{"formula": "Ba2Ag3In4Ga", "sg": "P-4m2", "case": "neutral Ag vacancy (4-fold site), 30-atom supercell, referenced to the pure elements", "xc": "PBEsol", "remark": "doubtful: it relaxed to a cell whose proportions differ from the given one's by over 8%", "formation enthalpy [eV]": 0.58}
{"formula": "CoNi5", "sg": "Cmmm", "xc": "PBEsol", "a-axis lattice constant [Å]": 3.466, "b lattice parameter [Å]": 10.41, "c-axis length [Å]": 3.459}
{"formula": "In2AlGa5P6Sb2", "sg": "Cm", "xc": "vdW-DF2", "remark": "doubtful: it includes the strain energy of another functional's geometry", "E_mix (ref. InGa3P3Sb and InAl3P3Sb, both P3m1) [meV per atom]": 10.40}
{"formula": "Zr5AlSn2", "sg": "C2/c", "case": "neutral Al vacancy, 32-atom supercell", "xc": "SG4", "density of states within about 0.4 eV of the Fermi energy [states/eV per atom]": 1.096}
{"formula": "BaRhIrSn2", "sg": "I-4m2", "case": "(100) surface, 4.4 Å film", "xc": "LDA", "work function φ [eV]": 3.98}
{"formula": "(010) Ti6RuCu5 surface", "sg": "Cmm2", "case": "thickness t = 19.6 Å", "xc": "HISS", "theoretical band-gap energy [eV]": 0.00}
{"formula": "TiV3Mo8", "sg": "P-4m2", "xc": "r2SCAN", "magnetic moment per atom [μB per atom]": 0.21}
{"formula": "Pt3TeSSe4", "sg": "P3m1", "case": "neutral Te on the Se site (site 4 of 4), 36-atom supercell", "xc": "rev-vdW-DF2", "density of states within about 0.4 eV of the Fermi energy [states/eV per atom]": 0.272}
{"formula": "BiSbAs2", "sg": "Pm", "xc": "r2SCAN", "theoretical band-gap energy [eV]": 0.00}
{"formula": "RbCo3O6", "sg": "C2/m", "xc": "PBEsol", "wavenumber of the lowest-lying optical phonon at the Brillouin zone centre (negative if imaginary) [cm^-1]": 52.33}
{"formula": "ZrTiNbN3", "sg": "I4mm", "case": "neutral Nb-on-Zr antisite, 30-atom cell, from the pure elements", "xc": "PET-OMat-S (machine-learned potential)", "formation enthalpy [eV]": 1.64}
{"formula": "(010) Ag2SnSe2Te surface", "sg": "Cmc2_1", "case": "thickness t = 11.3 Å", "xc": "HISS", "theoretical smallest direct gap [eV]": 1.743}
{"formula": "V2CrB6", "sg": "P6/mmm", "xc": "HSE06", "remark": "doubtful: it includes the strain energy of another functional's geometry", "formation energy per atom [eV atom⁻¹]": -0.61}
{"formula": "YNiSiN", "sg": "P4/nmm", "xc": "mBEEF", "density of states within about 0.2 eV of the Fermi energy [states/eV per atom]": 0.362}
{"formula": "ullmannite-type IrSbSe", "sg": "P2_13", "case": "Bi on the Sb site, 1 of 8 replaced", "xc": "HLE16", "theoretical widest gap in the density of states around EF [eV]": 0.590, "theoretical energy gap between occupied and unoccupied states [eV]": 0.590}
{"formula": "(010) MnBiO4 surface", "sg": "Cmmm", "case": "thickness t = 10.1 Å", "xc": "PBEsol", "density of states within about 0.2 eV of the Fermi energy [states/eV per atom]": 0.201, "spin polarisation near the Fermi level [%]": 90.13, "maximum local spin moment [Bohr magnetons]": 2.667}